Computed values

With r2SCAN+rVV10, we obtain for ordered BeInAlSe0.5S3.5 [#1] a shear elastic modulus of 31 GPa and a Young's modulus of 78 GPa.
With r²SCAN, we obtain for Mg4FeRh5 [P4/mmm] a shear elastic modulus of 74 GPa and a Young's modulus of 189 GPa.
With r2SCAN+rVV10, we obtain for Mg3HgCd2Sb12 [C2] a shear elastic modulus of 14 GPa and a Young's modulus of 37 GPa.
With r2SCAN+rVV10, we obtain for Zn2InPSe2 [#44] a shear elastic modulus of 30 GPa and a Young's modulus of 79 GPa.
Calculations on Sc2SnSbTe2 [#115] with r2SCAN+rVV10 yield a shear elastic modulus of 36 GPa and a Young's modulus of 91 GPa.
Calculations on Ba8PtTe5 (barium platinum telluride) [#166] with r2SCAN+rVV10 yield a shear elastic modulus of 10 GPa and a Young's modulus of 26 GPa.
With r²SCAN, we obtain for V2O3 (vanadium oxide) [#60] a shear elastic modulus of 84 GPa and a Young's modulus of 225 GPa. Measurements on V2O3 (α-Al2O3 type (trigonal), R-3c) find a shear modulus of 80.18 GPa (single crystal, 273 K, Hill average, ultrasonic pulse).
Calculations on MnNiAl2 [Fm-3m] (no spin) with r²SCAN yield a shear elastic modulus of 123 GPa and a Young's modulus of 302 GPa.
Calculations on LuCu6Ta7O22 (lutetium copper tantalum oxide) [#5] with r²SCAN yield a shear elastic modulus of 68 GPa and a Young's modulus of 183 GPa.
Calculations on TiV2O7 (titanium vanadium oxide) [#1] with r2SCAN+U yield a shear elastic modulus of 58 GPa and a Young's modulus of 151 GPa.
With r²SCAN, we obtain for BaLa4Ti4O15 (barium lanthanum titanium oxide) [#158] a shear elastic modulus of 75 GPa and a Young's modulus of 193 GPa.
Calculations on Zr2TiO3 (zirconium titanium oxide) [#189] with r2SCAN+U yield a shear elastic modulus of 127 GPa and a Young's modulus of 319 GPa.
Calculations on SrBe11As2P6 [I-4m2] with r2SCAN+rVV10 yield a shear elastic modulus of 65 GPa and a Young's modulus of 157 GPa.
With r²SCAN, we obtain for MgSc2AlZr2N6 [#12] a shear elastic modulus of 158 GPa and a Young's modulus of 382 GPa.
With r²SCAN, we obtain for Lu2Be2CoGaO8 [#14] a shear elastic modulus of 88 GPa and a Young's modulus of 229 GPa.
With r²SCAN, we obtain for CaZrO3 (calcium zirconium oxide) [#148] a shear elastic modulus of 63 GPa and a Young's modulus of 164 GPa. Experiment gives CaZrO3 (Pnma) a Young's modulus of 180 GPa (ceramic).
With r²SCAN, we obtain for LiZnInAsP [P3m1] a shear elastic modulus of 37 GPa and a Young's modulus of 92 GPa.
Calculations on Zr2AlSi [Amm2] with r2SCAN+rVV10 yield a shear elastic modulus of 81 GPa and a Young's modulus of 202 GPa.
Calculations on AlVTe2O8 [#14] with r2SCAN+D4 yield a shear elastic modulus of 38 GPa and a Young's modulus of 92 GPa.
Calculations on ZrSnO4 (zirconium tin oxide) [#13] with r²SCAN yield a shear elastic modulus of 79 GPa and a Young's modulus of 206 GPa.
With r²SCAN, we obtain for AgInS2 (silver indium sulfide) [#33] a shear elastic modulus of 15 GPa and a Young's modulus of 41 GPa.
Calculations on YInSe3 (yttrium indium selenide) [#160] with r2SCAN+rVV10 yield a shear elastic modulus of 19 GPa and a Young's modulus of 47 GPa.
Calculations on Ba2Ta5Nb9WO32 [P1] with r²SCAN yield a shear elastic modulus of 72 GPa and a Young's modulus of 185 GPa.
Calculations on CuBe4O4F [#164] with r2SCAN+U yield a shear elastic modulus of 109 GPa and a Young's modulus of 276 GPa.